Computed values

Crystal & Space group & System & Functional & Remark & Result \\
\hline
one S atom on free-standing graphene with a six-atom hole (one ring) whose 6 rim atoms are replaced by O & - & - & HSE06-D3(BJ) on r2SCAN+rVV10 geometries & barely checked against measurements & energy required to remove the atom from its most stable site to the free-atom state 1.84 eV \\
amorphous phase of In-Ga-Zn-O with 2:2:1 cation stoichiometry & - & Ga atom (bonded to 4 O at 1.80 to 1.87 Å), pristine structure from quench run 4 & r2SCAN with semicore states & such values missed their lab check; a learned potential made the glass & C_Q (e²qQ/h) of ⁷¹Ga 14.8 MHz \\
3C-SiC & F-43m & Mo on Si's site, with the pure elements as reservoirs & r2SCAN with HSE06 band edges & not checked against measurements & formation energy for E$_{F}$ in the middle of the band gap 3.56 eV; most stable charge state with the Fermi level at midgap 1 e \\
gas-phase dissociation MoO2(OiPr) → MoO(OiPr) + O & - & - & PBE0-D3(BJ)//ωB97X-D3(BJ) & not checked against measurements & BDE(0 K) 6.16 eV \\
bare (0001) surface of α-Al$_{2}$O$_{3}$ & - & surface O atom (bonded to 3 Al, and to Al of the adsorbate; 0.1 Å below the adsorbate-free surface's top heavy atom; one of 3 alike) beside intact adsorbed AlMe2Cl, adsorbate coverage of 0.73 per nm² & r2SCAN on r2SCAN+rVV10 geometries & - & Bader charge on O in the ground state -1.68 e; q$_{Bader}$(O) with the core hole (hole charge included) -0.97 e \\
TiAl$_{3}$ & I4/mmm & Ti self-interstitial (Ti$_{\mathrm{i}}$), D0₂₂ phase & r2SCAN + transition-state theory with r2SCAN vibrations & this method missed its lab check on diffusion in compounds; its lowest form is Ti on Al's site plus Al interstitial; uses lower magnetic states in which it wasn't relaxed & lg D of the defect itself, ⊥ c, 300 °C, D in cm² s⁻¹ -19.1 \\
missing O atom with H added, near the boundary of amorphous SiO$_{2}$ on amorphous InGaZnO$_{4}$ (model 2) & - & in the amorphous InGaZnO$_{4}$, 3.2 Å away from interface 1 & HSE & one site in one model; the passivant doesn't stay bonded at the defect & net spin moment of the cell at charge +3 0.00 μ_B; shortest interatomic distance from the H atom to a bonded neighbour, O, charge state +3 0.974 angstrom; partial charge of the hydrogen atom from intrinsic atomic orbitals, charge state +3 0.41 e \\
near-interface Si dangling bond with two O and one Si back-bonds at SiO$_{2}$ on Si(001) (model 2) & - & 0.9 Å into the amorphous SiO2 from interface 1, total charge 0, reaction: Si• + HF → Si-F + H & r2SCAN+rVV10 & one path at one site in one model; a route with other bond changes is lower; the released atom ends up bonded, not free; an end point may not be fully relaxed; more than one step, with one saddle converged; not checked against measurements & E$_{TS}$ − E(DB⁰) − E(HF, gas) 0.48 eV \\
wurtzite-type GaN with zinc substituted on 16.7% and zirconium on 16.7% of the cation sites & - & (0001) film, 0% epitaxial strain, one Ga$_{32}$Zn$_{8}$Zr$_{8}$N$_{48}$ SQS supercell, single-domain state & DFT-LDA & not checked against measurements & second-order elastic constant C11 295 GPa; second-order elastic constant C12 141 GPa; second-order elastic constant C13 121 GPa; second-order elastic constant C33 269 GPa; second-order elastic constant C44 74 GPa \\
ZnO & - & Mn incorporated on the Zn sublattice (Mn$_{\mathrm{Zn}}$), charge +2, spin 3/2, about Cs symmetry, nucleus: Zn with 4 O at 1.94 to 2.13 Å, 3.28 Å from the atom with the most spin, mean of 3 alike & DD-PBE0 on HSE06 geometries & the isotropic part lacks core polarization & ⁶⁷Zn isotropic hyperfine interaction A$_{iso}$ 1.97 MHz; axial hyperfine parameter b(⁶⁷Zn) (where A∥ = a + 2b) 0.20 MHz \\
bare Cu(111) slab & - & Si atom (in C6H16NSi; bonded to 2 H and N, and to 3 Cu of the surface) of reacted SiH3(NiPr2) (split into C6H16NSi (on Cu) and H (on Cu)), adsorbate coverage of 1.14 per nm² & RPBE ΔSCF on r2SCAN+rVV10 geometries & not checked against measurements; other products may be lower & shift in Si 2p3/2 binding energy from that of Si bonded to 3 H and N in SiH$_{3}$(NiPr$_{2}$) vapor, after adding the surface's pre-adsorption work function -1.68 eV \\
hydroxylated α-cristobalite SiO$_{2}$(101) (single silanols, 4.9 OH/nm²) & - & surface O atom (bonded to Si, and to Mo of the adsorbate; 0.1 Å above the adsorbate-free surface's top heavy atom) beside the adsorbed product of the step O-MoOCl3* + H2S → O-MoOCl2(SH)* + HCl (earlier: MoOCl4 binds at O-H and loses Cl as HCl), adsorbate coverage of 0.61 per nm² & r2SCAN on r2SCAN+rVV10 geometries & the product may have lower forms & Bader charge on O in the ground state -1.25 e \\
gaseous MgS & - & name: magnesium monosulfide & ωB97M-V without VV10//ωB97X-D3(BJ) & - & μ 8.09 D \\
rock-salt HfC & - & - & rev-vdW-DF2 & - & ω$_{max}$ (no LO–TO splitting) 712 1/cm; phonon zero-point energy 0.067 eV atom⁻¹; S$_{vib}$ at 298 K per mole of formula units 40.2 J/(mol K) \\
A-type La$_{2}$O$_{3}$ & - & lanthanum–oxygen divacancy (V$_{\mathrm{La}}$–V$_{\mathrm{O}}$), lowest formation energy configuration for each q & r²SCAN & the pair may not be bound; not checked against measurements & defect relaxation volume in charge state -3 at E$_{F}$ = E$_{VBM}$ 14.8 Å³; relaxation volume of the defect with charge -3, electron chemical potential at the CBM 13.9 Å³; strain derivative of the defect formation energy, dE_f/dε, for biaxial tension in the (001) plane, q = -3, E$_{F}$ at the VBM -261 meV/%; lowest slope of formation energy vs. tensile strain among defect orientations, uniaxial stress along [100], charge -3, Fermi level at the valence band maximum -77 meV/%; max. dE_f/dε over orientations (uniaxial stress ∥ [100], tensile ε > 0, q = -3, E$_{F}$ = E$_{VBM}$) -33 meV/% \\
amorphous phase of In-Ga-Zn-O with 1:1:2 cation stoichiometry & - & O atom (bonded to 1 In and 3 Zn at 1.96 to 2.12 Å), pristine structure from quench run 5 & r²SCAN & such values missed their lab check; a learned potential made the glass & nuclear quadrupole coupling constant C_Q of ¹⁷O 4.01 MHz; EFG asymmetry parameter η 0.20 \\
monoclinic HfO$_{2}$ & - & F incorporated on the O sublattice paired with H at an interstitial site (F$_{\mathrm{O}}$–H$_{\mathrm{i}}$), net charge 0, oxygen site of coordination number 3, defect symmetry C1 & r²SCAN & - & average H–Hf bond length over 2 bonds to the defect H 2.021 angstrom; fluorine–hydrogen bond distance in the defect center 2.122 angstrom; total spin moment m$_{spin}$ 0 μ_B \\
NH$_{2}$/NH-terminated amorphous Si$_{3}$N$_{4}$ (4.3 NH$_{2}$/nm², 4.3 NH/nm²) & - & reaction C5H9O2* + H* → tBuCOOH at a full inhibitor layer of pivalic acid (bound by tBuCOOH + NH2* → C5H9O2* + NH3; 3.4 per nm²), simulation cell cross-section 1.16 nm² & transition-state theory on optB88-vdW//r2SCAN+rVV10 & r2SCAN+rVV10 missed its lab check on layers' densities and losses; a higher saddle may lie on the way; its edge-sharing tetrahedra may be unusually reactive; one patch of a glass that a learned potential made; the loss may only thin the layer; the slab has a lower form & log10 of the net rate per site in s⁻¹ at 150 °C, ignoring competing reactions -26.6; log10 of the net rate per site in s⁻¹ at 250 °C, ignoring competing reactions -17.9; log10 of the net rate per site in s⁻¹ at 350 °C, ignoring competing reactions -12.0; log10 of the net rate per site in s⁻¹ at 450 °C, ignoring competing reactions -7.8 \\
GaInZnO$_{4}$ & R3m & Nb incorporated on the Ga sublattice (Nb$_{\mathrm{Ga}}$), ordered cell, q = +2, no phonon-electron scattering, isotropic average & HSE06 (partly with r2SCAN force constants) + T-matrix and Boltzmann transport & the same calculation in r2SCAN missed its lab check on dopants that give free carriers; the defect's scattering is probably a little low; the real, disordered material conducts heat much less well & phonon thermal conductivity at 300 K and a defect density of 1 × 10¹⁷ cm⁻³ 25.4 W/m-K; lattice thermal conductivity at 300 K for a defect concentration of 1 × 10¹⁸ cm⁻³ 25.4 W/m-K; k$_{L}$ (300 K, defect conc. 1e19 cm⁻³) 25.1 W/m-K; lattice contribution to the thermal conductivity at 300 K with 1 × 10²⁰ defects per cm³ 22.7 W/m-K; phononic thermal conductivity at 300 K with 1 × 10²¹ defects per cubic centimetre 14.8 W/m-K \\
NiSi(010)/TiN(111)/NiSi(010) sandwich with MnP-type NiSi and 7 atomic planes of Ti-terminated rock-salt TiN & - & bottom/middle/top, surface cell ratio 4:15:4, ε$_{max}$ = 3.7%, in-plane rotation of close-packed rows between adjacent crystals 5° (lower interface), 5° (upper interface) & r²SCAN & an idealized interface & net Bader charge on the lower NiSi per unit interface area -7.0 e/nm²; Bader charge per area on the TiN (positive = electron deficit) 14.0 e/nm²; net Bader charge per area σ$_{Bader}$ of the upper NiSi -7.0 e/nm² \\
bare Ir(111) & - & surface Ir atom (bonded to 9 Ir, and to Ga of the adsorbate; level with the adsorbate-free surface's top heavy atom; one of 3 alike) beside the adsorbed product of the step GaMe3 → GaMe2* + Me*, coverage 0.98 per nm² & RPBE ΔSCF on r2SCAN+rVV10 geometries & its lab check passed, but had no case like this; the product may have lower forms & iridium 4f7/2 electron binding energy below the Fermi level after calibration against a single experimental peak 60.34 eV; Ir 4f7/2 CLS relative to the substrate component -0.47 eV \\
gaseous Si(GeH3)(OMe)3 & - & name: (germyl)trimethoxysilane & ωB97M-V//ωB97X-D3(BJ) & not checked against measurements & vertical IE 9.64 eV; IE_ad 8.50 eV \\
single gas-phase pair of neutral I and Ta atoms & - & lowest electronic state found, unrestricted calculation & scalar-relativistic r2SCAN & - & net number of unpaired electrons at 0.4 Å 2; net number of unpaired electrons at 0.5 Å 2; net number of unpaired electrons at 0.6 Å 0.00; net number of unpaired electrons at 0.7 Å 0.00; net number of unpaired electrons at 0.8 Å 0.00; net number of unpaired electrons at 0.9 Å 0.00 \\
TiN(100) (clean surface) & - & reaction HfCp2Me2 → Hf(C5H5)Me2* + C5H5* (HfCp2Me2 = bis(cyclopentadienyl)dimethylhafnium), surface cell area 1.16 nm², p = 10 Pa & transition-state theory on rev-vdW-DF2//r2SCAN+rVV10 & this method missed its lab check on sticking probabilities & Arrhenius activation energy for reaction from the adsorbed state (250 °C) 1.28 eV; log10 of the first-order rate constant for reaction of the adsorbed species, in s⁻¹, at 250 °C -0.1; log10 of the backward rate constant (s⁻¹) at 250 °C -0.1; log10(r$_{fwd}$ / s⁻¹) per site at 250 °C, reverse reaction neglected -7.4 \\
substrate-free Hf$_{0.5}$Zr$_{0.5}$O$_{2}$ film 4 cation layers thick, cut parallel to the (001) plane of the antipolar Pbca crystal & - & indexing cell: 10.0 × 5.2 × 5.1 Å, cation order: alternating Hf/Zr planes, adsorbates: none & one-shot HSE06 on r2SCAN+rVV10 orbitals and geometries & not checked against measurements; the k-mesh can miss a band edge & electron affinity measured from the bulk E$_{C}$ to the mean of the two surface vacuum levels 2.39 eV \\
ZrO$_{2}$:Mg (Pca2₁, 3.12% cation-site substitution, 1.56% of O sites vacant for charge balance) & - & (111) thin film, in-plane biaxial strain -2%, one Zr$_{31}$MgO$_{63}$ quasirandom supercell, homogeneous ferroelectric switching along the Pbcm path in which O²⁻ penetrates the cation planes & HSE06 on r2SCAN+rVV10 geometries & - & theoretical bandgap (at the transition state) 4.95 eV \\
aqueous [NbO(NH$_{3}$)(OH)$_{3}$(H$_{2}$O)] complex & - & octahedral coordination, spin singlet & ωB97M-V/SMD//B3LYP-D4 with 12 explicit outer waters & - & Σq_IAO(outer H2O) 0.07 e \\
gaseous Co(iPr-amd) & - & name: (N,N'-diisopropylacetamidinato)cobalt & ωB97M-V//ωB97X-D3(BJ) & a ground state's spin is unsure & Co 4s weight in the excess-electron MO of the relaxed anion 64 %; N 2p weight in the excess-electron MO of the relaxed anion 7 %; weight of the relaxed anion's excess-electron orbital outside the span of the occupied free-atom shells 23 %; RMS radius of the excess-electron orbital in the relaxed anion 2.4 angstrom \\
Ga$_{2}$S$_{3}$ monolayer in the α-In$_{2}$Se$_{3}$ structural family & - & subjected to +1% biaxial strain, after structural optimization of a polar input geometry, tetracoordinate metal beneath hexacoordinate metal & GGA-PBEsol & not checked against measurements & vacuum-aligned VBM (upper-side vacuum) -6.849 eV; conduction band minimum relative to the top vacuum level -5.187 eV \\
gaseous Fe(dmamp)3 & - & dmamp: 1-dimethylamino-2-methyl-2-propoxo & ωB97M-V//PBE0-D3(BJ) & - & energy of the quartet relative to the sextet 54.4 kJ/mol \\
gaseous TaCl2Br2 & - & name: dibromodichlorotantalum & ωB97X-D3(BJ) & - & charge on the Ta atom from Hirshfeld population analysis (HPA) 0.48 e; net charge on each Cl atom from Hirshfeld population analysis -0.13 e; net charge on each Br atom from Hirshfeld population analysis -0.11 e; Ta Hirshfeld spin population 0.77; Hirshfeld spin population on each Cl atom 0.06; Hirshfeld spin population on each Br atom 0.06 \\
a-Ta$_{2}$O$_{5}$ slab with 4.7 surface OH per nm² & - & reaction [C2H3O2]H* + Ru(EtCp)2 → [C2H3O2]Ru(EtCp)* + EtCpH (Ru(EtCp)2 = bis(ethylcyclopentadienyl)ruthenium) at a full inhibitor layer of acetic acid (bound by AcOH + OH* → C2H3O2* + H2O; 3.9 per nm²), surface cell area 1.27 nm², p = 10 Pa & transition-state theory on optB88-vdW//r2SCAN+rVV10 & not checked against measurements; one patch of a glass that a learned potential made; the reference layer relaxed to a lower form; the slab has a lower form; with estimated vibrations & Arrhenius activation energy for reaction from the adsorbed state (250 °C) 1.50 eV; log10 of the first-order rate constant for reaction of the adsorbed species, in s⁻¹, at 250 °C -0.6; log10 of the backward rate constant (s⁻¹) at 250 °C 7.2; −k$_{B}$ d ln k$_{des}$/d(1/T) of the gaseous product at 250 °C 0.94 eV; common logarithm of k$_{des}$ in s⁻¹ for the volatile product at 250 °C 6.0; lg of the reactive collision probability at the surface at 250 °C -10.8 \\